The initial uptake of (cyclopentadienyl)trimethoxohafnium with no inhibitor on clean Cu(111) surface versus an a-HfO2 surface with 6.7 OH groups per nm² (precursor supplied at 10 Pa) was studied in transition-state theory on rev-vdW-DF2//r2SCAN+rVV10 (no better than guessing on published processes) (remark: this method missed its lab check on sticking probabilities; first steps on ideal surfaces, not a film's selectivity; one patch of a glass that a learned potential made; the limits are for a further step that takes 1 s or no time; this approach missed its lab check on selectivity; uptake on HfO2 may be too high), where its lower limit of the common logarithm of the Cu(111)-to-HfO2 uptake-rate ratio at 150 °C equals -7.9, its lower limit of the common logarithm of the Cu(111)-to-HfO2 uptake-rate ratio at 250 °C equals -10.0, its lower limit of the common logarithm of the Cu(111)-to-HfO2 uptake-rate ratio at 350 °C equals -11.2, its upper limit of log10(R_Cu(111)/R_HfO2) for uptake at 150 °C equals -6.7, its upper limit of log10(R_Cu(111)/R_HfO2) for uptake at 250 °C equals -7.0 and its upper limit of log10(R_Cu(111)/R_HfO2) for uptake at 350 °C equals -7.0.